OH adsorbed on Si-terminated CoSi2(111) precovered with 5.4 SiCl per nm², 1.12 nm² cell by optB88-vdW//rev-vdW-DF2 (remark: the same calculation in rev-vdW-DF2 missed its lab check on clean surfaces) -> reaction energy of formation from gaseous H2O and gaseous H2 -0.85 eV, change in E_ads with respect to the pristine surface (positive = less strongly bound) -0.09 eV
one Ru atom on free-standing monolayer 1H-MoS2 with Re in place of one Mo by r²SCAN+rVV10 (remark: not checked against measurements) -> cross-layer diffusion barrier starting at the landing site 3.08 eV
the reaction Zn(C2H5)* + MoO2I2* → Zn(C2H5)I* + MoO2I* on Mo(110) by harmonic transition-state theory on r²SCAN+rVV10//rev-vdW-DF2 (remark: the same calculation in rev-vdW-DF2 missed its lab check on barriers; close to its periodic image, so may depend on the cell's size; no saddle, and the path may rise further; a reactant or product has no intact minimum) -> log₁₀(k_1/s⁻¹), forward step, per site with θ = 1 for each adsorbed reactant, T = 200 °C 5.1, log₁₀(k_1/s⁻¹), forward step, per site with θ = 1 for each adsorbed reactant, T = 300 °C 6.3, log₁₀(k_1/s⁻¹), forward step, per site with θ = 1 for each adsorbed reactant, T = 400 °C 7.1
monoclinic ZrO2 in P21/c, Ti on Zr's site by DD-RSH-CAM (remark: this charge state isn't settled) -> shortest Ti–O separation, defect charge +2 1.90 Å, off-centre displacement of the Ti atom at charge +2 0.27 Å, shortest Ti–O separation, defect charge 0 1.83 Å, off-centre displacement of the Ti atom at charge 0 0.14 Å, shortest Ti–O separation, defect charge -1 2.03 Å, off-centre displacement of the Ti atom at charge -1 0.06 Å
gas-phase dissociation InMe(CF3)⁻ → InMe + CF3⁻ by ωB97M-V//ωB97X-D3(BJ) (remark: not checked against measurements) -> D(0 K) 1.51 eV
reaction Al(hfac)I2* → AlI2* + hfac* on Al-terminated θ-CuAl2(001), hfac: hexafluoroacetylacetonate by harmonic transition-state theory on optB88-vdW//rev-vdW-DF2 (remark: the same calculation in rev-vdW-DF2 missed its lab check on barriers; the surface itself rearranges) -> log10 k_b (s⁻¹ per site, unit coverages) at 300 °C 4.6
amorphous SiO2 surface with an OH density of 4.1 nm⁻², etch step (*O)2SiF(OH) + HF(g) + H2O(g) → (*O)SiF2(OH) + *OH + H2O(g) (HF breaking the Si-O back bond, with H2O as the proton's relay), at a site where one Si atom starts bonded to F at 1.59, O at 1.59, O at 1.61, O at 1.63 Å, 1.45 nm² cell by ωB97M-V//r²SCAN+rVV10 with a CCSD(T) cluster correction (remark: not checked against measurements; one patch of a glass that a learned potential made; one site of one small amorphous model; the reference surface relaxed to a lower form; the surface is metastable, as it has a lower form) -> total adsorption energy of both molecules before reaction, negative if bound -1.12 eV, ΔE (separated reactants → separated products) -0.34 eV, reaction energy with products still adsorbed, relative to the separated reactants -0.98 eV
gas-phase dissociative ionization e⁻ + GeH2(PMe3) → GeH2⁺ (as loosely held pieces) + PMe3 + 2 e⁻ by ωB97M-V//ωB97X-D3(BJ) (remark: not checked against measurements) -> thermochemical threshold at 0 K 10.11 eV
reaction Rh(cyclo[CH2CH2CHCHCH2CHCHCH])(acac)* → Rh(acac)* + cyclo[CH2CH2CHCHCH2CHCHCH]* on Rh(211), acac: acetylacetonate by rev-vdW-DF2 -> transition-state Rh–C bond length for the bond being broken 2.54 Å, ν‡ (magnitude of the imaginary frequency, fixed slab) 44 cm⁻¹, q_Bader(ads) at the TS -0.50 e, change in forward activation energy on including zero-point energy -0.02 eV
N2 O1 Si2 in Cmc21, hydrogen–vacancy defect pair (H_i–Vac_Si), charge -3, atom: O with 1 H at 1.00 Å and 1 Si at 1.59 Å, 1.0 Å from the defect by PBEsol ΔSCF on r²SCAN geometries (remark: such values missed their lab check) -> O 1s XPS chemical shift relative to the defect-free host -2.51 eV
organosilica glass (SiCOH) with Si:CH3 = 3:2 (model composition Si27C18O45H54), reaction Si-CH3 + HF → Si-F + CH4 of one molecule with one Si-CH3 bond, lowest found in a search over such bonds by PBE0-D3(BJ) on r²SCAN+rVV10 geometries (remark: the same calculation in r2SCAN+rVV10 missed its lab check on reaction energies; the glass is a bond-switching model) -> final-state energy relative to the free reactant molecule and pristine glass (by-product in the gas phase, negative if exoergic) -1.57 eV
PH(SiH3) + H⁺ + 2e⁻ channel in the electron ionization of gas-phase PH2(SiH3) by CCSD(T)//ωB97X-D3(BJ) (remark: not checked against measurements) -> thermochemical threshold at 0 K 17.05 eV